First-principles data

With PBE0-D3(BJ), we obtain for the gas-phase reaction CI → C + I a C-I internuclear distance to the outgoing ligand in the undissociated reactant of 2.020 Å, a total Mayer-Wiberg bond order to the leaving ligand of 1.71, a k_rel (relaxed force constant) of the bond undergoing dissociation of 274 N/m, an atoms-in-molecules (AIM) charge on the leaving ligand in the reactant of 0.20 e and a vertical bond dissociation energy, electronic energy only of 303 kJ/mol.